baddeleyite-type HfO$_{2}$, Si$_{Hf}$-Si$_{Hf}$ pair, charge -2, C1 symmetry, atom: the defect's Si with the longer distance to its nearest O, with 3 O as neighbours / r²SCAN / on-site force constant along the stiffest axis (all other atoms fixed) 21.1 eV/Å² / on-site force constant along the intermediate principal axis (all other atoms fixed) 16.8 eV/Å² / on-site force constant along the softest direction (all other atoms fixed) 14.6 eV/Å²
4H-SiC (P63mc), interstitial F next to interstitial O, 4H polytype, charge +1, Cs symmetry, atom: the defect's O, with 1 C and 2 Si as neighbours / r²SCAN / on-site force constant along the stiffest axis (all other atoms fixed) 50.4 eV/Å² / on-site force constant along the intermediate principal axis (all other atoms fixed) 21.6 eV/Å² / on-site force constant along the softest direction (all other atoms fixed) 6.11 eV/Å²
alpha-quartz SiO2 (P3221), C on Si's site next to a vacancy of Si, charge 0, C1 symmetry, atom: the defect's C, with 4 O as neighbours / r²SCAN (remark: may depend on the cell's size and k-points) / on-site force constant along the stiffest axis (all other atoms fixed) 45.9 eV/Å² / on-site force constant along the intermediate principal axis (all other atoms fixed) 41.5 eV/Å² / on-site force constant along the softest direction (all other atoms fixed) 32.9 eV/Å²
diamond cubic Si (Fd-3m), Te on Si's site next to interstitial N, charge +1, Cs symmetry, atom: the defect's N, with 3 Si as neighbours / r²SCAN / on-site force constant along the stiffest axis (all other atoms fixed) 46.1 eV/Å² / on-site force constant along the intermediate principal axis (all other atoms fixed) 17.2 eV/Å² / on-site force constant along the softest direction (all other atoms fixed) 3.18 eV/Å²